First-principles data

Calculations on a C atom (bonded to O and S, and to Ir of the surface) of intact adsorbed COS on bare (111)-oriented iridium surface (0.98 nm⁻² coverage) with r2SCAN on r2SCAN+rVV10 geometries (remark: at best metastable, as a reacted form is lower) yield an initial-state Bader charge of C (no core hole) of 0.55 e, a Bader charge on C in the core-hole state, including the charge of the hole of -0.27 e and a core-hole-induced increase in the adsorbate's Bader electron count (overestimates CT) of 1.02.
Calculations on tetragonal (P42/nmc) ZrO<sub>2</sub> with Ce on 12.5% of the cation sites, the dopants occupying adjacent cation planes in turn, normal to the b axis of the polar phase (σ = 0, Zr<sub>28</sub>Ce<sub>4</sub>O<sub>64</sub> supercell) with HSE06 (remark: not checked against measurements) yield a theoretical bandgap energy (counting any defect levels) of 4.2 eV.
Calculations on the gas-phase dissociation AuMe(C2H4) → AuMe + C2H4 with CCSD(T)//ωB97X-D3(BJ) (remark: not checked against measurements) yield a BDE(0 K) of 1.14 eV.
With DD-PBE0, we obtain for F_i in a-In-Ga-Zn-O (In:Ga:Zn = 2:2:1) (site where it relaxes to a fluoride ion in the -1 charge state, F coordinated to two In (2.20, 2.28 Å) and one Zn (2.29 Å), Fermi level at the CBM, referenced to ½F<sub>2</sub>) (remark: a learned potential made the glass; not checked against measurements; one site in one model) an energy required to form the defect in charge state -1 of -3.36 eV.
Calculations on Cu diffusion by exchange with a vacancy in W (tungsten) [Im-3m] (occupying the W lattice site, associated with a missing W atom) with PBEsol on r2SCAN geometries (remark: the same calculation in r2SCAN missed its lab check on differences between solutes) yield an activation energy for diffusion including vacancy formation, thermal equilibrium vacancies of 4.99 eV and an E<sub>a</sub> for diffusion at constant c<sub>v</sub> of 1.57 eV.
With rev-vdW-DF2, we obtain for N_Zr in ZrSi<sub>2</sub>(021) (Si-terminated, site depth 1.1 Å) (axes c < a < b, N relaxes off the site) (remark: this method missed its lab check on pure metals; metastable, as a structure with a displaced host atom lies lower) a reaction energy of N-for-Zr substitution by NH<sub>3</sub> gas, with 3/2 H<sub>2</sub>(g) and solid Zr as by-products of 3.25 eV and a segregation energy relative to the equivalent site 4.6 Å below the surface (negative if this site is favored) of -1.17 eV.
Calculations on a freestanding 0.42 nm thick membrane with (101) surface orientation, made of IrSi (iridium monosilicide) [Pnma] (atomic layers: 6, termination: Ir on Si (both faces), unrelaxed first interlayer spacing: 0.21 Å, temperature: 300 K, current direction: [010]) with r2SCAN (remark: not checked against measurements; partly reconstructed from the ideal cut) yield a ballistic conductance per unit width at E − E<sub>F</sub> = -0.2 eV of 3.50 G₀/nm, a ballistic conductance per unit width at E − E<sub>F</sub> = -0.1 eV of 3.46 G₀/nm, a ballistic conductance per unit width at E − E<sub>F</sub> = +0.1 eV of 2.81 G₀/nm and a ballistic conductance per unit width at E − E<sub>F</sub> = +0.2 eV of 2.87 G₀/nm.
Calculations on the etch step (*O)3Si(OH) + H2O(g) + H2O(g) → (*O)2Si(OH)2 + *OH + H2O(g) (H2O breaking the Si-O back bond, with a second H2O as the proton's relay) on amorphous SiO<sub>2</sub> with a surface OH concentration of 4.1 × 10¹⁴ cm⁻² (Si site with initial Si-O bond lengths of 1.60, 1.63, 1.64 and 1.64 Å, cleavage of the 1.64 Å bond, 1.45 nm² surface cell) with HSE06-D3(BJ)//r2SCAN+rVV10 (remark: one patch of a glass that a learned potential made; one site of one small amorphous model; the surface is metastable, as it has a lower form) yield an E<sub>LUMO</sub> − E<sub>vac</sub> of the slab (after the step, any gaseous product desorbed) of -1.85 eV.